InSb2Se4 (C2/m), C2/m order with 47% unlike pairs
functional: optB88-vdW
density of states within about 0.4 eV of the Fermi energy: 0.315 states/eV per atom

Mn2AlPt (No. 123)
functional: WC
remark: not the ground state
computed electronic band gap: 0.00 eV

ordered Ba0.5Sr0.5ZrO3 (No. 160)
functional: PBEsol
lowest zone-center optical phonon frequency (negative if imaginary): -142.4 cm-1
average high-frequency dielectric constant: 4.761
n_avg (long-wavelength limit, mean over directions): 2.182
birefringence Δn (ne − no): -0.005

Ga7PAs2Sb4 (No. 160)
functional: PET-OMAD-S (machine-learned potential)
B0: 55 GPa

V8CrMo (No. 12)
functional: PBEsol
lowest zone-center optical phonon frequency (negative if imaginary): 140.0 cm-1

MnGaAl3 (No. 74), ferromagnetically ordered
functional: SOGGA
magnetic moment per atom: 0.11 μB per atom

SrSbAsO6 (No. 149), shear strain of +4.5% between the [1-100] and [0001] directions
functional: HSE06+BSE
median energy of optical excitations: 9.405 eV

TiNiC2 (No. 129)
functional: PET-OMat-S (machine-learned potential)
B0: 203 GPa

A15 V3Au (No. 223)
functional: PBEsol
computed electronic band gap: 0.00 eV
lab value: band gap = 0 eV (A15, a metal, no gap)

K7AgO4 (Imm2)
functional: PBEsol
average electron effective mass: 0.42 mₑ

Ca2CuF8 (No. 12), +2% (010) biaxial strain
functional: PBEsol
magnetic moment per atom: 0.09 μB per atom

ordered Ge0.75Si0.25C (No. 187), uniaxial strain ε = -1% along [11-20]
functional: HSE06
computed electronic band gap: 2.31 eV